DFT results

Formula, Symmetry, Case, Method, Remark, Result
AlHI(a) → AlI(a) + H(a) on the Al-terminated (110) face of Al3Ti, -, -, harmonic transition-state theory on rev-vdW-DF2, this method missed its lab check on barriers, "log10 of the rate constant of the forward reaction in s⁻¹ at 200 °C 9.8; log10 of the rate constant of the forward reaction in s⁻¹ at 300 °C 10.5; log10 of the rate constant of the forward reaction in s⁻¹ at 400 °C 10.9; 300 °C reverse rate constant per site at unit coverages, log10(k/s⁻¹) 10.8"
Si-terminated IrSi(011) slab (axes b < a < c) carrying adsorbed SiH3F, -, -, detailed balance with unit sticking on optB88-vdW//rev-vdW-DF2, "the same calculation in rev-vdW-DF2 missed its lab check on binding energies; some starts fell apart, so it may be short-lived", log₁₀ of the desorption rate coefficient in s⁻¹ at 200 °C 12.1; log₁₀ of the desorption rate coefficient in s⁻¹ at 300 °C 12.5; log₁₀ of the desorption rate coefficient in s⁻¹ at 400 °C 12.7
diamond cubic silicon, "Fd-3m, cubic", "complex formed by a Na interstitial defect and substitutional Zn (Na_i–Zn_Si), charge -1, atom: Zn with 4 Si at 2.28 to 2.45 Å and 1 Na at 2.46 Å, part of the defect", PBEsol ΔSCF on r2SCAN geometries, "such values missed their lab check, which had only other elements; one k-point can split like atoms by about 0.3 eV", Zn 2p binding energy minus that of zinc substituting for silicon in charge state -2 0.45 eV
dissociative attachment reaction e⁻ + [CuCl]2(g) → CuCl⁻(g) + CuCl(g), -, -, CCSD(T)//ωB97X-D3(BJ), not checked against measurements, thermochemical threshold at 0 K 1.01 eV
water attack on the SiN_x model cluster Si(NH2)3-NH2 in the aqueous phase with rupture of the Si–N bond, -, "microsolvated by 3 additional waters, in pure water, associative channel", DLPNO-CCSD(T)/CBS//B3LYP-D4 plus ωB97M-V/SMD solvation, this method missed its lab check, complexation free energy at 25 °C (reactant complex minus separated reactants) 15.0 kJ/mol; free energy of the Si–O bond-forming transition state TS1 relative to the isolated reactants at 25 °C 83.5 kJ/mol; free energy of intermediate 1 (adduct) at 25 °C with respect to the separated reactants -4.7 kJ/mol; Gibbs free energy of the second intermediate (adduct) relative to the separated reactants at 25 °C -3.7 kJ/mol; Gibbs free energy of TS2 (Si–N bond cleavage) relative to the separated reactants at 25 °C -2.1 kJ/mol; ΔG of the product complex vs. separated reactants (25 °C) -60.8 kJ/mol
amorphous oxide with a metal composition of In:Ga:Zn = 2:2:1, -, "Ga atom (bonded to 4 O; 3.45 Å from the defect) at interstitial H (charge -1; as a hydroxyl; nearest metals Ga at 2.3 Å, Ga at 2.8 Å, In at 2.9 Å, Zn at 2.9 Å and In at 3.3 Å)", DFT-r2SCAN, "not checked against measurements; a learned potential made the glass; metals trap two of the electrons, and in HSE06 such forms are almost never as stable as charge +1; includes a lasting rearrangement of the glass; without the cell's charged background, about 0.2 eV higher per unit of positive charge; with the core hole its sign may differ", Ga 1s BE shift (initial state only) vs. mean Ga BE of the defect-free film 0.46 eV; initial-state ΔBE(Ga 1s) vs. the same atom without the defect 0.03 eV
a-InGaZnO4 model prepared by cooling at 270 K/ps, -, "In atom (bonded to 5 O at 2.07 to 2.32 Å), melt-quench model no. 6, without defects", LAK on r2SCAN geometries, "such values missed their lab check, which had only other elements; a learned potential made the glass", ¹¹⁵In quadrupolar coupling constant C_Q -279 MHz
gaseous MgCl(NH2), -, -, PBE0-D3(BJ), -, "d(Mg-Cl), centre to ligand 2.183 Å; d(Mg-N), centre to ligand 1.874 Å; intrinsic atomic orbital partial charge on the central magnesium 1.62 e; QTAIM charge on the central Mg 1.70 e"
"thermal ALD of CoSi2 on Si-terminated CoSi2(111) from Co(EtCp)2, then SiH3CH3", -, "doses: 10 Pa for 2 s then 100 Pa for 10 s, with 5 s purges", a mean-field microkinetic model on rev-vdW-DF2 (worse than guessing on published processes), "this model missed its lab check; growth from the precursor alone may be false; the model has no sink for the precursor's carbon, so any that stays limits growth; no growth of CoSi2, with solid C favoured; that may be false, as this functional puts deposition too far uphill", "net GPC (Co, 100 °C) 0.00 atoms/nm²; net GPC (Si, 100 °C) 0.00 atoms/nm²; net GPC (Co, 400 °C) 0.068 atoms/nm²; net GPC (Si, 400 °C) 0.14 atoms/nm²"
P21/c phase of ZrO2, -, "lattice-matched to the polar phase's (011) plane under -2% biaxial strain, in its own preferred orientation by energy", r2SCAN+rVV10, -, mean qB(Zr) 2.69 e; mean qB(O) -1.34 e
amorphous SiO2 with 4.1 OH per nm², -, "surface Si atom (bonded to 3 O, and to N of the adsorbate; 1.7 Å below the adsorbate-free surface's top heavy atom) beside the adsorbed product of the step OH* + aniline → NHPh* + H2O, coverage 0.69 per nm²", HSE06 ΔSCF on r2SCAN+rVV10 geometries, "its lab check passed, but had no case like this; one small patch, and a learned potential made the glass; the surface is metastable, as it has a lower form; the product may have lower forms", Si 2p3/2 XPS binding energy referred to the vacuum level of the surface before adsorption and calibrated to a single measured peak 108.57 eV; ΔBE(Si 2p3/2) vs. the substrate peak -0.35 eV
"Si0.5Ge0.5(100)-(2×1), one H on each dimer atom, with 6.5 H nm⁻² subsequently substituted by Cl", -, "removal of one surface atom as SiCl4(g), 1.23 nm² surface cell", r2SCAN+rVV10, not checked against measurements; an upper bound; one random arrangement of the alloy, "ΔE_rem (minimum over sites found, any ligands supplied by the surface) 3.44 eV"